{"compound": "La₂Ni₄Ge₃Si", "space_group": "P4̄m2", "method": "DFT-r2SCAN", "400–700 nm absorption cross section per volume of a sphere in water in the small-particle limit [μm²/μm³]": 19, "700–1350 nm absorption cross section per volume of a sphere in water in the small-particle limit [μm²/μm³]": 7.8}
{"compound": "PdPtZn₂", "space_group": "P4/mmm", "method": "DFT-r2SCAN", "400–700 nm absorption cross section per volume of a sphere in water in the small-particle limit [μm²/μm³]": 22, "700–1350 nm absorption cross section per volume of a sphere in water in the small-particle limit [μm²/μm³]": 5.3}
{"compound": "LaCu4Au", "space_group": "F-43m", "method": "DFT-r2SCAN", "400–700 nm absorption cross section per volume of a sphere in water in the small-particle limit [μm²/μm³]": 14, "700–1350 nm absorption cross section per volume of a sphere in water in the small-particle limit [μm²/μm³]": 9.4}
{"compound": "Mo₃CrB₄", "space_group": "Amm2", "method": "DFT-r2SCAN", "400–700 nm absorption cross section per volume of a sphere in water in the small-particle limit [μm²/μm³]": 15, "700–1350 nm absorption cross section per volume of a sphere in water in the small-particle limit [μm²/μm³]": 4.1}
{"compound": "RhPdGaAl", "space_group": "P4mm", "method": "DFT-r2SCAN", "400–700 nm absorption cross section per volume of a sphere in water in the small-particle limit [μm²/μm³]": 22, "700–1350 nm absorption cross section per volume of a sphere in water in the small-particle limit [μm²/μm³]": 7.7}
{"compound": "HfPtGa₂", "space_group": "Cmcm", "method": "DFT-r2SCAN", "400–700 nm absorption cross section per volume of a sphere in water in the small-particle limit [μm²/μm³]": 12, "700–1350 nm absorption cross section per volume of a sphere in water in the small-particle limit [μm²/μm³]": 4.0}
{"compound": "Rh6Ir2Pt", "space_group": "C2/m", "method": "DFT-r2SCAN", "400–700 nm absorption cross section per volume of a sphere in water in the small-particle limit [μm²/μm³]": 6.6, "700–1350 nm absorption cross section per volume of a sphere in water in the small-particle limit [μm²/μm³]": 1.5}
{"compound": "ruthenium tetraboride", "space_group": "Pmmn", "method": "DFT-r2SCAN", "400–700 nm absorption cross section per volume of a sphere in water in the small-particle limit [μm²/μm³]": 7.1, "700–1350 nm absorption cross section per volume of a sphere in water in the small-particle limit [μm²/μm³]": 2.9}
{"compound": "Ti₂Pd₃Ag", "space_group": "P4mm", "method": "DFT-r2SCAN", "400–700 nm absorption cross section per volume of a sphere in water in the small-particle limit [μm²/μm³]": 9.6, "700–1350 nm absorption cross section per volume of a sphere in water in the small-particle limit [μm²/μm³]": 5.2}
{"compound": "CaPtZn", "space_group": "Cmcm", "method": "DFT-r2SCAN", "400–700 nm absorption cross section per volume of a sphere in water in the small-particle limit [μm²/μm³]": 26, "700–1350 nm absorption cross section per volume of a sphere in water in the small-particle limit [μm²/μm³]": 4.5}
{"compound": "Ti₂RuIr", "space_group": "P4/mmm", "method": "DFT-r2SCAN", "400–700 nm absorption cross section per volume of a sphere in water in the small-particle limit [μm²/μm³]": 7.3, "700–1350 nm absorption cross section per volume of a sphere in water in the small-particle limit [μm²/μm³]": 4.9}
{"compound": "Ag₆Te₂Se", "space_group": "C2/m", "method": "DFT-r2SCAN", "400–700 nm absorption cross section per volume of a sphere in water in the small-particle limit [μm²/μm³]": 11, "700–1350 nm absorption cross section per volume of a sphere in water in the small-particle limit [μm²/μm³]": 3.9}